DFT results

[r2SCAN+rVV10] La2MnVO6 (R-3): theoretical density = 6.57 g/cm^3, formation energy with respect to competing phases = 30 meV atom⁻¹, E_coh = 6.58 eV per atom, DOS at the Fermi level = 0.04 per eV per atom
[DFT (r2SCAN)] CoNiSi (P63/mmc): theoretical density = 7.60 g/cm^3, E_coh = 5.02 eV per atom, DOS at the Fermi level = 0.593 per eV per atom
[r2SCAN+U] Cs6FeMo2O10 (P1): theoretical density = 3.97 g/cm^3, formation energy with respect to competing phases = 33 meV atom⁻¹
[r2SCAN+rVV10] ordered K0.3Li0.7BeP (Pm): theoretical density = 1.86 g/cm^3, formation energy with respect to competing phases = 36 meV atom⁻¹, E_coh = 3.55 eV per atom
[r2SCAN+rVV10] TiNS4 (P-1): theoretical density = 2.41 g/cm^3, formation energy with respect to competing phases = 72 meV atom⁻¹, E_coh = 4.38 eV per atom
[DFT (r2SCAN)] KSrTiNbO6 (R3m): theoretical density = 4.84 g/cm^3, formation energy with respect to competing phases = 16 meV atom⁻¹, E_coh = 6.18 eV per atom
[r2SCAN+rVV10] Li5BO4 (Pmmn): theoretical density = 2.31 g/cm^3, formation energy with respect to competing phases = 47 meV atom⁻¹, E_coh = 4.85 eV per atom
[DFT (r2SCAN)] Sc3WO6 (Ia-3): theoretical density = 5.77 g/cm^3, formation energy with respect to competing phases = 184 meV atom⁻¹, E_coh = 6.91 eV per atom
[r2SCAN+U] Ba2FeZrO6 (Fm-3m): theoretical density = 6.34 g/cm^3, formation energy with respect to competing phases = 47 meV atom⁻¹, DOS at the Fermi level = 0.14 per eV per atom
[DFT (PBE)] EuMgF4 (Cmc21): theoretical density = 4.98 g/cm^3, formation energy with respect to competing phases = 25 meV atom⁻¹, E_coh = 4.96 eV per atom; vs experiment: EuMgF4 (Cmcm): density = 5.21 g/cm³ (X-ray density, X-ray powder diffraction)
[r2SCAN+rVV10] Ba2CdAs2 (Ibam): theoretical density = 5.52 g/cm^3, formation energy with respect to competing phases = 36 meV atom⁻¹, E_coh = 3.51 eV per atom
[DFT (PBEsol)] ErScCuZn (P4/nmm): theoretical density = 7.59 g/cm^3, DOS at the Fermi level = 0.77 per eV per atom
[r2SCAN+U+rVV10] ZnMnI4 (P-42c): theoretical density = 4.65 g/cm^3
[DFT (r2SCAN)] EuSiH2 (Pnma): theoretical density = 5.48 g/cm^3, formation energy with respect to competing phases = 33 meV atom⁻¹, E_coh = 3.36 eV per atom, DOS at the Fermi level = 0.13 per eV per atom
[DFT (r2SCAN)] KLuF4 (P4/mmm): theoretical density = 5.44 g/cm^3, formation energy with respect to competing phases = 35 meV atom⁻¹, E_coh = 5.36 eV per atom; vs experiment: KLuF4 (phase not stated): density = 5.2 g/cm³
[DFT (r2SCAN)] KBeVO4 (I-4): theoretical density = 2.58 g/cm^3, formation energy with respect to competing phases = -8 meV atom⁻¹, E_coh = 5.63 eV per atom